{"compound": "ordered ReSi0.5Ge0.5", "space_group": "P21, #4", "method": "PBEsol", "bulk modulus B0 [GPa]": 250}
{"compound": "SrAgAl", "space_group": "P-62m, #189", "method": "PET-MAD-S 1.6 (machine-learned potential)", "bulk modulus B0 [GPa]": 45}